- monoclinic CuZn$_{8}$Be$_{8}$Ge$_{16}$N$_{32}$ in P2, without spin polarization: r²SCAN density 5.59 g/cm3, cohesive energy E$_{c}$ 4.43 eV per atom, total density of states (TDOS) at E$_{F}$ 0.047 per eV per atom
- rhombohedral Mg$_{16}$Zr$_{32}$BN$_{15}$ in R$\bar{3}$m, without spin polarization: r²SCAN density 5.04 g/cm3, cohesive energy E$_{c}$ 5.43 eV per atom, total density of states (TDOS) at E$_{F}$ 0.622 per eV per atom
- orthorhombic Na$_{4}$AgCl$_{5}$ (sodium silver chloride) in Immm, hydrogen interstitial (H$_{\mathrm{i}}$): the study of a defect (r²SCAN+rVV10, against HSE06's band edges) ΔH$_{f}$ of the defect at E$_{F}$ = E$_{VBM}$ + E$_{g}$/2 in its most favorable growth limit 2.57 eV
- trigonal BaBi$_{2}$O$_{6}$ (barium bismuth oxide) in P$\bar{3}$1m, missing oxygen atom (VO): the study of a defect (r²SCAN, against HSE06's band edges) O vacancy formation energy under O-poor conditions with the Fermi level at mid-gap 0.83 eV
- PtB in R-3m: r²SCAN+D4 formation energy from the elements -0.20 eV per atom
- (010) orthorhombic Cu$_{16}$Cd$_{8}$Sn$_{7}$RuTe$_{16}$S$_{16}$ surface in Fmm2: r²SCAN+rVV10 E$_{surf}$ 0.46 J/m2
- monoclinic CdAsO$_{2}$Cl in P2$_{1}$/m: r²SCAN+rVV10 m$_{e}$* 0.78 mₑ
- tetragonal Ni$_{4}$Si (nickel silicide) in I4/m: r²SCAN, from the Fermi surface mean plasma frequency 4.49 eV
- orthorhombic TbRhSb (terbium rhodium antimonide) in Pnma: r²SCAN+rVV10 (remark: 4f moments left out) magnetization M 0.00 μB/atom
- hexagonal Ba$_{3}$LaIr$_{2}$O$_{9}$ (barium lanthanum iridium oxide) in P6$_{3}$/mmc: PBEsol formation energy from the elements -2.17 eV per atom
- rhombohedral Ag$_{2}$ZrTeO$_{6}$ in R$\bar{3}$: r²SCAN density 7.16 g/cm3, E$_{hull}$ (compound itself excluded from the hull) 2 meV atom⁻¹, cohesive energy E$_{c}$ 4.67 eV per atom
- rhombohedral DySbTe$_{3}$ in R3m: HSE06+D3 (remark: 4f levels left out) calculated min. direct gap 0.93 eV
- CaMg8Zn15S24 in P1: r²SCAN compression modulus 69 GPa
- scandium orthoaluminate perovskite in Pnma: HSE06 B (HSE06) 229 GPa, HSE06 shear modulus G 131 GPa, HSE06 Young's modulus 330 GPa [measured: bulk modulus = 218 GPa (GdFeO3-type perovskite, isothermal, from high-pressure compression), shear modulus = 140 GPa (perovskite, isotropic aggregate)]
- orthorhombic ordered TiGe$_{0.5}$Si$_{1.5}$ in Pmmn, dilute Nb impurity: r²SCAN heat of solution of niobium on the titanium sublattice -1.16 eV, solution energy of Nb on the Ti site at saturation 0.34 eV, relaxation volume of Nb on the Ti site 1.9 Å³
- Pt3Sn2Sb4 in Pm, (20-1) surface: r²SCAN E$_{surf}$ 0.93 J/m2